Calculations on the CHCHCCC adsorbate on the Co/Si-terminated CoSi<sub>2</sub>(110) facet with rev-vdW-DF2 yield a d<sub>min</sub>(C–Co), adsorbate C to surface Co of 1.88 Å, a d<sub>min</sub>(C–Si), adsorbate C to surface Si of 1.88 Å, a longest intra-adsorbate C-C bond length of 1.43 Å and a d(C–H) in the adsorbate of 1.09 Å.